Computed values

When a 2D sheet of HfS2Se2V is calculated with GGA-PBEsol, the work function is 5.54 eV.
When the (11-20) facet of C2Nb4PSn [P-6m2] (8.1 Å thick layer) is calculated with GGA-PBEsol, the work function is 4.00 eV.
When the (010) facet of Pd5Rh [Cmmm] (17.4 Å thick layer) is calculated with vdW-DF-cx, the work function is 5.22 eV.
We ran BEEF-vdW on the (11-20) facet of CuNbPt [P-6m2] (8.6 Å thick layer) and found that its work function is 4.85 eV.
When the (101) facet of BCo5Si2 [I4/mcm] (5.8 Å thick layer) is calculated with r2SCAN meta-GGA, the work function is 4.58 eV.
We ran GGA-PBEsol on a (001) surface slab of C5Hf4V (slab thickness ca. 11 Å, Miller indices {100} in the underlying cubic lattice, Ge substitution at the outermost C positions) and found that its work function is 4.27 eV.
When the (10-10) surface of YbCd2 [P63/mmc] (15.4 Å film) is calculated with optPBE-vdW, the work function is 3.42 eV.
We ran rev-vdW-DF2 on the (10-10) surface of Mg3PdGa2Al3 [P-62m] (5.9 Å film) and found that its work function is 4.09 eV.
When the (010) facet of CrAs2 (chromium diarsenide) [Cmc2_1] (5.7 Å thick layer) is calculated with r²SCAN+SOC (remark: doubtful: the cells may be in different spin or electronic states, so their differences needn't come from the stated change), the work function is 5.09 eV.
When the (001) facet of IrSb2 [P2_1/c] (12.2 Å thick layer) is calculated with rMS-RPBEl, the work function is 4.41 eV.
We ran GGA-PBEsol on the (110) facet of L21 GaNi2Ti (4.1 Å thick layer) and found that its work function is 4.39 eV.
When the (001) surface of ZrPtSi2 [Cmcm] (9.8 Å film) is calculated with MS-B86bl, the work function is 4.30 eV.